Calculated properties

Within rev-vdW-DF2, In2GaTe2S (P4mm, No. 99) (2 GPa) is found to have a volume per atom of 27.2 Å^3/atom.

Within r2SCAN+D3(BJ), SbCl5 (P63/mmc, No. 194) (1.5 GPa) is found to have a computed E_g (direct) of 1.833 eV.

NaAgTlAlS4 (I-4, No. 82) was studied in HSE06, where its density equals 4.161 g/cm3, its average nearest-neighbor distance equals 2.395 Å, its lattice constant a equals 5.972 Å, its cell length c equals 10.98 Å and its average distance from the Na site to its 4 nearest neighbors equals 2.697 Å.

Ba4Sn (I4/m) was studied in PET-OMAD-S (machine-learned potential) (remark: doubtful: it relaxed to a cell whose proportions differ from the given one's by over 8%), where its elastic modulus C44 equals 9.70 GPa, its ν_H equals 0.230, its polycrystalline longitudinal sound velocity equals 2.079 km s⁻¹, its polycrystalline transverse sound velocity equals 1.231 km s⁻¹ and its θ_D^el equals 109.5 K.

Na2LiPSe4 (I-4) was studied in PBEsol, where its harmonic mean of the directional hole effective masses equals 0.871 mₑ and its median photon energy hν for optical transitions equals 5.056 eV.

Within PBEsol, RbFeCl3 (Pm-3m, No. 221) (under uniaxial strain of +0.75% in the [001] direction) (remark: doubtful: the average over energy may be far from the value at the Fermi level itself, and can even change the other way) is found to have a density of states N(E) averaged over approximately E_F ± 0.4 eV of 0.834 states/eV per atom.

W5Ge3 (I4/mcm, No. 140) (+3% [100]/[001] shear strain) was studied in PBEsol, where its computed band gap equals 0.00 eV.

Mn2Rh3Sb (P-3m1, No. 164) was studied in vdW-DF-C09, where its volume per atom equals 14.8 Å^3/atom.

ordered Hf1.5Ti0.5N (Amm2, No. 38) (+1% (001) biaxial strain) was studied in PET-OMAD-S (machine-learned potential), where its strain energy per atom equals 3.033 meV per atom and its average in-plane stress (tensile positive) equals 3.573 GPa.

Within SOGGA, VAu3 (Pm-3m, No. 221) (lattice parameters set to VPt3 values) (remark: doubtful) is found to have a θ_D^el of 204.8 K.

Within CHGNet 0.3.0+D3(BJ) (machine-learned potential), ordered Fe2Si1.5Ge1.5 (C222, No. 21) (under uniaxial strain of -1.5% in the [001] direction) is found to have a volume per atom of 12.5 Å^3/atom.

Within HSE06, SrCaMgPAs (Cmc21, No. 36) (+2.4% (100) biaxial strain) is found to have a computed band gap of 1.96 eV.

Within r2SCAN+D3(BJ), Hf2SnS4Te2 (P3m1, No. 156) (-2.4% (0001) biaxial strain) is found to have a lattice constant a of 3.658 Å, a cell length c of 18.97 Å, a density of 6.490 g/cm3, an average nearest-neighbor distance of 2.614 Å, a minimum distance from S to its nearest neighbors of 2.504 Å and a distance from S to its farthest first-shell neighbor of 2.574 Å.

PbBi2HfO6 (R3, No. 146) was studied in HSE06, where its computed E_g (direct) equals 3.574 eV.

Within M06-SX, SnPt3Te8 (P-3m1) is found to have a computed band gap of 0.00 eV.

HgInAsS (R3m, No. 160) was studied in HSE06, where its formation energy from the elements equals -0.33 eV per atom.